HSE06 on r2SCAN geometries gives Te-doped BAs (F-43m, 5.7×10²⁰ cm⁻³, 1.56% of As sites substituted) (periodic charge-neutral doping, pristine r2SCAN lattice constants, SOC not included) (remark: not checked against measurements) a number of free electrons per dopant atom of 1 and a calculated undoped host band gap of 1.821 eV.